Computed values

NaAlSi (P4/nmm), Ga atom occupying a Si lattice site, 1/8 substitution by MACE-MPA-0 (machine-learned potential) → substitution energy 0.10 eV
Cd2GeSiP4 (I-4), Sn substituting for P, 1 in 20 by r2SCAN → substitution energy 1.85 eV
Ti3Rh2Au (P4/mmm), Zr atom occupying a Ti lattice site (next to 8 Rh and 4 Ti), 1/12 substitution by r2SCAN → substitution energy 0.56 eV
Gd2Si2O7 (gadolinium disilicate) (C2/m), Sb atom occupying a Si lattice site, 1/6 substitution by PBEsol → substitution energy 6.56 eV
NiVO4 (Imma), Ti substituting for V, 1 in 6 by r2SCAN → substitution energy -0.44 eV
InGa2Al3Sb6 (Pm), Pb atom occupying a Ga lattice site (site 1 of 2), 1/8 substitution by PBEsol (remark: doubtful) → substitution energy 1.07 eV
In2Ga4As5Sb (C2), P substituting for As (site 1 of 3), 1 in 10 by MS-B86bl (remark: doubtful: it includes the strain energy of another functional's geometry) → substitution energy 0.05 eV
Nb3In (P4/mmm), Hg atom occupying an In lattice site, 1/8 substitution by HSE06 → substitution energy 0.43 eV
A15 V3Sb, Bi atom occupying a Sb lattice site, 1/8 substitution by vdW-DF-cx (remark: doubtful: it includes the strain energy of another functional's geometry) → substitution energy 1.42 eV
Hf4C2SbTe (P-6m2), B atom occupying a C lattice site, 1/8 substitution by optPBE-vdW → substitution energy 0.44 eV
MnV2O4 (I41/amd), Pb atom occupying a vanadium lattice site, 1/8 substitution by HSE06 (remark: not the ground state; doubtful: it includes the strain energy of another functional's geometry) → substitution energy 5.94 eV
LiNbO2 (lithium niobite) (P63/mmc), Cu atom occupying a Nb lattice site, 1/8 substitution by HSE06 (remark: doubtful: it includes the strain energy of another functional's geometry) → substitution energy 5.56 eV
Mn2FeSi (I4/mmm), Bi substituting for Si, 1 in 8 by SOGGA (remark: doubtful: it includes the strain energy of another functional's geometry) → substitution energy 4.14 eV
WMo2S3Se3 (P3m1), Ta atom occupying a Mo lattice site (next to 3 S and 3 Se), 1/8 substitution by rVV10 → substitution energy -0.50 eV
epsilon-titanium(II) oxide, Pd atom occupying a Ti lattice site (6-fold site), 1/18 substitution by vdW-DF2 (remark: doubtful: it includes the strain energy of another functional's geometry) → substitution energy 4.74 eV
MgTe2 (magnesium ditelluride) (Pnnm), Se atom occupying a Te lattice site, 1/32 substitution by HSE06 (remark: doubtful: it includes the strain energy of another functional's geometry) → substitution energy -0.28 eV